TiO2, (001) film, about 9 Å thick, with Se for the outermost O
functional: PW91
VBM depth below vacuum: 6.69 eV

AgAlO2 (Pna21), (010) surface, 6.9 Å film
functional: PBE
VBM depth below vacuum: 5.80 eV

GaAs (gallium arsenide), (110)-cut slab, about 10 Å thick
functional: LDA
VBM depth below vacuum: 5.17 eV

Au2O3 (Fdd2), (010) surface, 12.8 Å film
functional: r2SCAN
VBM depth below vacuum: 6.71 eV